Calculated properties

[HSE06 ΔSCF on r²SCAN+rVV10 geometries] SiO₂ (amorphous, 4.1 surface OH per nm²), C atom (in a molecule with no bond to the surface; bonded to 2 H and 2 C; C-C 1.48 to 1.52 Å) of intact adsorbed butanal, θ = 0.69 nm⁻² (remark: not checked against measurements; one small patch, and a learned potential made the glass; the surface is metastable, as it has a lower form; at best metastable, as a reacted form is lower): core-level C 1s binding-energy shift (relative to C bonded to 2 H and 2 C in gaseous butanal, 1.50 and 1.52 Å from its heavy neighbours) = -0.27 eV
[a collision-limit estimate on r²SCAN-D4//PBE0-D3(BJ)] the gas-phase reaction Cd(OiPr)2 → Cd(OiPr) + OiPr (remark: not checked against measurements): log10 of an upper bound on the high-pressure rate constant in s⁻¹ at 200 °C = -10.1, log10 of an upper bound on the high-pressure rate constant in s⁻¹ at 300 °C = -4.8, log10 of an upper bound on the high-pressure rate constant in s⁻¹ at 400 °C = -1.1
[CCSD(T)//ωB97X-D3(BJ)] electron-impact ion-pair formation from gas-phase Co(CO)₂(NO) yielding Co(CO)₂⁺ and NO⁻ (remark: not checked against measurements; some of this molecule's thresholds have a large triples correction): reaction threshold energy from thermochemistry at 0 K = 8.89 eV
[r²SCAN-D4//PBE0-D3(BJ)] the gas-phase reaction SiMeCl3 + HF → SiFCl3 + CH4 (remark: not checked against measurements; the barrier from the reactants' complex may be much higher): enthalpy of activation, ΔH‡, at T = 298 K for a single step, with separated reactants as the zero of enthalpy = 149.5 kJ mol⁻¹
[HSE06] one N atom replacing one O atom in amorphous In-Zn oxide (In:Zn atomic ratio 1:3), parent site O, CN = 4: Zn (2.02 Å), In (2.11, 2.11, 2.45 Å) (remark: a learned potential made the glass; not checked against measurements, and a related check on crystals missed; the RPA puts such levels lower in energy; one site in one model): (+/-) defect level below the bottom of the conduction band = 0.51 eV
[r²SCAN+rVV10] (2,4-dimethylpentadienyl)(ethylcyclopentadienyl)ruthenium adsorbed on 4H-SiC(0001), with one OH on each top Si atom, molecular adsorbate, areal density 1.02 nm⁻² (remark: not checked against measurements; an idealized termination): adsorption energy, defined as E(adsorbate/surface) − E(surface) − E(free adsorbate) = -0.77 eV
[r²SCAN+rVV10] CH₂ adsorbed on H-terminated Si(111), with one H on each top Si atom, coverage 0.87 per nm², reacted: CH3 (with H from the surface, on Si): change in nonlocal dispersion energy on adsorption = -0.10 eV
[scalar-relativistic PBE0] isolated neutral Fe–Ge atom pair, lowest potential curve found, separated-atom asymptote set to zero (remark: not checked against measurements): energy relative to the separated atoms at R = 0.6 Å = 712.5 eV, energy relative to the separated atoms at R = 0.7 Å = 426.1 eV, energy relative to the separated atoms at R = 0.8 Å = 259.8 eV, energy relative to the separated atoms at R = 0.9 Å = 158.5 eV, energy relative to the separated atoms at R = 1 Å = 97.46 eV, energy relative to the separated atoms at R = 1.1 Å = 60.18 eV
[r²SCAN ΔSCF] zinc-blende boron nitride, boron–nitrogen divacancy, charge -2, atom: B with 3 N at 1.55 Å, 1.5 Å from the defect (remark: such values missed their lab check, which had only other elements): ΔBE(B 1s) vs. defect-free bulk = -1.65 eV, initial-state term of ΔEB(B 1s) (defective minus perfect crystal) = -0.73 eV, final-state contribution to the B 1s core-level shift relative to the perfect crystal = -0.92 eV
[HSE06] cross-layer V_S–P_S complex in freestanding single-layer 2H-WS₂ (remark: not checked against measurements): formation energy when neutral (from black P and α-S) = 5.07 eV
[r²SCAN ΔSCF on r²SCAN+rVV10 geometries] clean Ge(100)-p(2×2) surface with asymmetric dimers, S atom (bonded to H and C, and to Ge of the surface) of intact adsorbed EtSH, θ = 0.78 nm⁻² (remark: not checked against measurements): initial-state part of the S 2p3/2 shift (relative to S bonded to H and C in gaseous EtSH) = 2.50 eV
[r²SCAN + Boltzmann transport with a constant mean free path] Ca₇Tl₃N₂ [Cmmm], geometry optimized at the r²SCAN level, axis convention c < a < b (remark: not checked against measurements): transverse ordinary magnetoresistance Δρ/ρ0 (three-axis mean, B × mean free path = 100 T·nm) = 2.9 %, transverse ordinary magnetoresistance Δρ/ρ0 (three-axis mean, B × mean free path = 1000 T·nm) = 49 %, longitudinal orbital MR (three-axis average, field × mean free path = 100 T nm) = 0.76 %, longitudinal orbital MR (three-axis average, field × mean free path = 1000 T nm) = 7.4 %
[RPBE//rev-vdW-DF2] CoF₃ (cobalt(III) fluoride) [R-3c] (remark: not checked against measurements; open d shells are described poorly without a U): Gibbs free energy of formation at 200 °C from solid Co and F₂ gas at 1 bar (harmonic approximation) = -1.254 eV per atom, Gibbs free energy of formation at 300 °C from solid Co and F₂ gas at 1 bar (harmonic approximation) = -1.188 eV per atom, Gibbs free energy of formation at 400 °C from solid Co and F₂ gas at 1 bar (harmonic approximation) = -1.124 eV per atom
[r²SCAN+rVV10] Pca2₁ HfO₂ with 6.25% La on cation sites, compensated by vacancies on 1.56% of O sites, zero external stress, one Hf₃₀La₂O₆₃ SQS supercell, one domain, index 1 for the long axis and 3 for the polar axis, pointing along P relative to fluorite (remark: not checked against measurements): piezoelectric stress coefficient e33 = -1.46 C m⁻², piezoelectric stress coefficient e31 = -1.62 C m⁻², piezoelectric stress coefficient e32 = -1.53 C m⁻², piezoelectric stress coefficient e15 = -0.29 C m⁻², piezoelectric stress coefficient e24 = 0.58 C m⁻²
[PBE0-D3(BJ)/SMD//B3LYP-D4] reaction of the HF₂⁻ ion with Si(GeH₃)(OH)₂-H (a cluster model of SiGe) in water that breaks the Si-H bond, 3 extra explicit H2O, [etchant] = 1 M, associative pathway (remark: this method missed its lab check): Gibbs free energy of the reactant complex relative to the separated reactants at 25 °C = 8.6 kJ mol⁻¹, free energy of TS1 with respect to the isolated reactants at 25 °C (Si–F formation with 2 H transfers) = 54.0 kJ mol⁻¹, ΔG of the adduct intermediate with respect to the separate reactants at 25 °C = 27.6 kJ mol⁻¹, ΔG‡ of TS2 (Si–H scission with H transfer, 25 °C) measured from the separated reactants = 50.7 kJ mol⁻¹, Gibbs energy ΔG of the post-reactive complex relative to the reactants at infinite separation (25 °C) = -77.6 kJ mol⁻¹
[HSE06] InGaZnO₄ (IGZO) [P2/m], pair made of substitutional Sn on the In site and a Ga vacancy, Ga and Zn ordered in rows, charge -1, spin 1/2, on the In site with 6 O at a mean 2.19 Å, about C1 symmetry, nucleus: O with 2 Zn at 1.97 to 1.98 Å and 1 Ga at 2.14 Å, with the most spin: atomic p spin population ρp (PAW sphere) = 0.697 electrons
[PBE0-D3(BJ)] gaseous [GaBr3]2: electric dipole moment = 0.12 D, HOMO eigenvalue = -8.67 eV, calculated HOMO/LUMO gap, ΔEH-L = 6.05 eV, E_ZPVE = 16.2 kJ mol⁻¹, standard absolute molar entropy, 298 K = 537 J/(mol K), harmonic frequency of the strongest IR band = 269 cm^-1
[PBEsol ΔSCF on r²SCAN geometries] zincite (zinc(II) oxide), pair made of substitutional Cu on the Zn site and substitutional Sn on the Zn site, charge +1, atom: O with 1 Sn at 1.95 Å, 2 Zn at 2.01 Å and 1 Cu at 2.31 Å, 2.0 Å from the defect (remark: such values missed their lab check): ΔBE(O 1s) vs. defect-free bulk = 0.81 eV
[HISS] V_O defect in amorphous Ga-Zn oxide, Ga/Zn = 5/1, Fermi energy at EC, chemical potential set by ½O₂ (remark: a learned potential made the glass; not checked against measurements): inter-sample standard deviation of the lowest formation energy plus the long-range migration barrier, charge state +2 = 0.29 eV
[RPBE ΔSCF on r²SCAN+rVV10 geometries] clean Co(0001), surface Co atom (bonded to 9 Co, and to Hf of the adsorbate; 0.2 Å below the adsorbate-free surface's top heavy atom) beside intact adsorbed HfCl4, θ = 1.19 nm⁻² (remark: its lab check passed, but had no case like this; its calibration, in a metal, may not carry over; about the mean of a spin-split line): Co 2p3/2 core-electron binding energy (CEBE) from EF on a scale anchored to one measured line = 778.37 eV
[ωB97M-V/SMD//B3LYP-D4 with no outer waters] aqueous conversion of [TaO(C4H5O4)(OH)2(H2O)2] (distorted octahedral, singlet, ligand bound by 1 carboxyl O, protonated at carboxyl O) to [Ta(C4H5O4)(OH)4] (octahedral, singlet, ligand bound by 2 carboxyl O, protonated at carboxyl O), balanced by liquid water; ligand, in any protonation state: succinate (remark: not checked against measurements): standard free energy change ΔG° at 25 °C = 1.7 kJ mol⁻¹
[ωB97M(2)//PBE0-D3(BJ)] gas-phase reaction SiH3(NiPr2) + NH3 → SiH2(NH2)(NiPr2) + H2: 298 K reaction enthalpy = -51.8 kJ mol⁻¹
[optB88-vdW//rev-vdW-DF2] reaction Ru(Me-amd)2(CO)2* → Ru(Me-amd)2(CO)* + CO* on Ru(0001) precovered with 10.1 H per nm², 1.59 nm² cell, Me-amd: N,N'-dimethylacetamidinate (remark: the same calculation in rev-vdW-DF2 missed its lab check on clean surfaces' barriers; the search may have missed a lower arrangement of the layer; any barrier to entering the layer is left out): ETS relative to the gas-phase reactant = -2.68 eV
[PBE0-D3(BJ) on r²SCAN+rVV10 geometries] SiOCN glass (H atomic fraction 11%, model stoichiometry Si₄₀O₄₀N₁₈C₁₀H₁₄), reaction Si-O + HF → Si-F + H-O of one molecule with one Si-O bond, local geometry of one 1.64 Å bond selected for low product-state energy: target Si linked to 3 O and 1 C, outgoing O to 2 Si with a bridging angle of 144° (remark: not checked against measurements; the glass is a bond-switching model): initial-state energy (molecule next to the bond) referenced to the free gas and the bare glass = 0.51 eV
[RPBE on rescaled r²SCAN geometries] Al [Fm-3m], H-S pair (interstitial H and S off-centre on a vacant Al site), 108-site supercell (remark: not checked against measurements; takes r2SCAN's k-mesh correction, which is too large for this functional; may include binding to the vacancy beside S; only an order of magnitude, with no vibrational entropy): common logarithm of the equilibrium pair formation constant at 100 °C (pairs over the product of unbound solutes, each normalised per host atom, at infinite dilution) = 4.0, common logarithm of the equilibrium pair formation constant at 400 °C (pairs over the product of unbound solutes, each normalised per host atom, at infinite dilution) = 2.1
[rev-vdW-DF2 with HSE06 band edges] GeSi₃ [P-4m2], substitutional Ru on the Ge site, atomically ordered alloy, each species in equilibrium with its pure elemental phase (remark: not checked against measurements): formation energy with the Fermi level at midgap = 0.87 eV, ground-state defect charge for EF − EV = Eg/2 = 0.00 e
[LC-ωPBE] Si dangling bond bonded to two C atoms and one N atom near the interface between nitrided SiO₂ and 4H-SiC(11-20), 0.6 Å into the 4H-SiC from interface 1, total charge 0, reaction: Si• + HCl → Si-Cl + H (remark: one path at one site in one model; not checked against measurements): transition-state energy, ETS, with the bare neutral dangling bond and HCl in the gas phase as the energy zero = 0.99 eV, reaction energy from isolated reactants to isolated products = 0.06 eV
[rev-vdW-DF2] adatom of Au on the Se face of free-standing Janus 2H-WSSe monolayer (remark: its spin or shape changed in this method; not checked against measurements): binding energy of the free neutral atom to the sheet (positive if bound) = 0.84 eV
[RPBE ΔSCF on r²SCAN+rVV10 geometries] clean Mo(110), N atom (bonded to 2 H and C, and to Mo of the surface) of intact adsorbed BuNH2, θ = 0.89 nm⁻² (remark: its lab check passed, but had no case like this): N 1s core-electron binding energy (CEBE) from EF on a scale anchored to one measured line = 399.97 eV
[RPBE//r²SCAN+rVV10] bare β-Si3N4(0001), reaction Si2Cl6 → SiCl3* + SiCl3* (dissociative adsorption; SiCl3 = trichlorosilyl), periodic cell with a 1.50 nm² cross section (remark: r2SCAN+rVV10 missed its lab check on barriers; other bonds change too): activation barrier for the reverse reaction = 2.86 eV
[rev-vdW-DF2] Ir(cod)Cp adsorbed on Ir(211), cod: 1,5-cyclooctadiene (remark: this method missed its lab check): formation energy (against Ir(cod)Cp(g)) = -2.19 eV, ΔEf (vs. Ir(s), CH₄(g), H₂(g)) = 12.15 eV
[ωB97M-V//ωB97X-D3(BJ)] electron-impact dissociative attachment of SiH₃F gas forming SiH₃ and F⁻ (remark: not checked against measurements): reaction threshold energy from thermochemistry at 0 K = 3.11 eV